First-principles data

Compound; Space group; System; Method; Result
SnGe2ZnO4; Pmm2; -; rVV10; calculated bandgap 1.31 eV
BaCd2SbBi(11-20) surface; P3m1; 4.9 Å film; DFT-PBE; electron affinity χ 2.97 eV
ordered Hf0.75Zr0.25O2; I-42m; neutral V_O (4-fold site), 24-atom cell; HSE06@PBE; "calculated largest spacing between adjacent energy levels near the Fermi level 3.390 eV; calculated HOMO-LUMO gap 2.029 eV"
B1 CeTe(001) surface; -; 6.2 Å film; SevenNet-0 (machine-learned potential); surface energy 0.31 J m⁻²